Hf3 In1 (space group P6$_{3}$/mmc) by MACE-MPA-0 (machine-learned potential) -> average volume per atom 22 Å³/atom
Mo2 S1 Te7 V2 (space group P3m1), +1% uniaxial deformation along [0001], cell otherwise fixed by r2SCAN+D3(BJ) -> density of states N(E) averaged over approximately E$_{F}$ ± 0.4 eV 0.320 states/eV per atom, spin polarisation near the Fermi level 19.99 %, largest atomic spin magnetic moment 1.197 μB
Sr2Ni2As2N (space group C2/m) by DFT (PBEsol) -> average volume per atom 18 Å³/atom
Sr2SnI6 (space group R-3m), at 3 GPa by r2SCAN+D3(BJ) -> average volume per atom 38 Å³/atom
MgHgS2 (space group P3m1) by SCAN+rVV10 -> formation enthalpy -0.9 eV per atom
S1 Te2 Zn3 (space group P1) by DFT (PBEsol) -> formation enthalpy -0.4 eV per atom
Cr1 Cu2 Fe5 (space group I4/mmm) by r2SCAN meta-GGA (remark: doubtful) -> total magnetic moment per atom 1.3 μB per atom
O6 Sb1 Sr1 V1 (space group P-1), P-1-type order, 67% pairs of dissimilar atoms by r2SCAN meta-GGA (remark: doubtful) -> orientationally averaged effective hole mass (harmonic average) 2.296 mₑ